{"formula": "intermetallic Ag3CuCo2Sn2", "sg": "Amm2", "case": "-1.5% strain applied along the [100] axis", "xc": "CHGNet 0.3.0 (machine-learned potential)", "V/N [Å³/atom]": 16.6}
{"formula": "calcium lead niobium oxide CaPbNb2O6", "sg": "Amm2", "xc": "SCAN", "remark": "doubtful: it includes the strain energy of another functional's geometry", "formation enthalpy [eV/atom]": -2.54}
{"formula": "GeSi7", "sg": "R3", "case": "-3% biaxial strain in the (0001) plane", "xc": "GFN1-xTB (tight binding)", "V/N [Å³/atom]": 19.7}
{"formula": "ordered In0.75Al0.25N", "sg": "R-3m", "xc": "r²SCAN", "single-crystal elastic constant C33 [GPa]": 427.2, "single-crystal elastic constant C44 [GPa]": 111.3, "ν_VRH": 0.262, "polycrystalline longitudinal sound velocity [km/s]": 6.802, "aggregate shear-wave velocity V_S [km/s]": 3.862, "Debye temperature from elastic constants [K]": 565.9}
{"formula": "scandium indium gallium nitride ScInGaN3", "sg": "P3m1", "case": "+0.75% strain applied along the [1-100] axis", "xc": "MS2", "calculated smallest valence-to-conduction band gap at the same k-point [eV]": 0.846}
{"formula": "Ta2O5", "sg": "Pmmn", "xc": "r²SCAN", "density [g cm⁻³]": 7.558, "nearest-neighbor distance averaged over all atoms [Å]": 1.919, "cell parameter a [Å]": 3.844, "cell parameter along the b axis [Å]": 13.04, "lattice parameter c [Å]": 3.873, "d_min(Ta–any atom) [Å]": 1.886, "measured": "Ta2O5 (α, orthorhombic (low)): density = 8.3 g/cm³"}
{"formula": "ordered Al0.2Sc0.8N", "sg": "I4/m", "xc": "PBE", "remark": "doubtful: the gap is so narrow that the bands may be inverted", "directionally averaged hole effective mass (harmonic mean) [m₀]": 0.383}
{"formula": "Cd4SeTe3", "sg": "Cm", "xc": "r²SCAN", "directionally averaged hole effective mass (harmonic mean) [m₀]": 0.240}
{"formula": "AlPN2", "sg": "R3m", "xc": "PBEsol", "formation enthalpy [eV/atom]": -0.36}
{"formula": "intermetallic Fe3Sn", "sg": "Fm-3m", "xc": "r²SCAN", "calculated energy gap [eV]": 0.00}
{"formula": "NaNiTiF6", "sg": "P321", "xc": "PBE+U", "cell parameter a [Å]": 9.088, "lattice parameter c [Å]": 4.634}
{"formula": "zirconium tin oxide ZrSnO4", "sg": "Cmmm", "case": "biaxially strained by -1% in the (010) plane", "xc": "MACE-MPA-0 (machine-learned potential)", "lowest zone-center optical phonon frequency (negative if imaginary) [1/cm]": 115.2}
{"formula": "ordered In0.2Ga0.4Al0.4Sb", "sg": "Cm", "case": "biaxially strained by +1.6% in the (010) plane", "xc": "PET-OMAD-S (machine-learned potential)", "strain energy [meV atom⁻¹]": 4.520, "direction-averaged in-plane stress σ_ip (positive for tension) [GPa]": 1.504}
{"formula": "Li4PtPdF12", "sg": "R-3m", "xc": "PET-MAD-S 1.6 (machine-learned potential)", "remark": "without LO-TO splitting", "top zone-centre optical mode [1/cm]": 670}
{"formula": "Al2SiO5", "sg": "Cmcm", "xc": "r2SCAN+D3(BJ)", "remark": "doubtful: it includes the strain energy of another functional's geometry", "ΔE (vs. Pnma phase) [meV atom⁻¹]": 93.81}
{"formula": "ScAlN2", "sg": "Pna21", "case": "-2.25% biaxial strain in the (100) plane, other dimensions held", "xc": "LDA", "directionally averaged hole effective mass (harmonic mean) [m₀]": 0.729}